Computed values

| Compound | Symmetry | System | Functional | Defect formation energy at mid-gap [eV] |
|---|---|---|---|---|
| LiScO$_{2}$ | No. 141 | praseodymium substituting for lithium (Pr$_{Li}$), in the growth limit that most favours this defect | r2SCAN with HSE06 band edges | -0.30 |